crystal & space group & method & optical spectral weight ratio SW_DMFT/SW_band (0.5 eV cutoff) [%] & T_vis of a 10 nm metal film from DMFT [%] & DMFT solar absorptance of a flat surface [%] & optical absorption coefficient α at λ = 5000 nm (DMFT) [per μm] & 5000 nm optical reflectivity within DMFT [%] & band gap in the paramagnetic state (DMFT optics) [eV] \\
\hline
Ti6CN3 & P21/m & r2SCAN+DMFT at 600 K with no U on the anions & 98 & 27 & 45.7 & 22.2 & 80 & 0.0 \\
Ti8ON4 & P-4m2 & r2SCAN+DMFT at 600 K with no U on the anions & 96 & 28 & 40 & 28.0 & 85 & 0.0 \\